Computed values

Compound  Space group  Case  Functional  Remark  Result
orthorhombic As2In3Sb  Cmc21  (010) surface plane, 11.4 Å film  DFT-LDA  doubtful: it includes the strain energy of another functional's geometry  specific surface energy 0.52 J m⁻²
W9NiSi6  C2  neutral Si vacancy (next to 2 Si and 8 W), 32-atom cell  HSE06 hybrid DFT  -  density of states within about 0.4 eV of the Fermi energy 0.339 states/eV per atom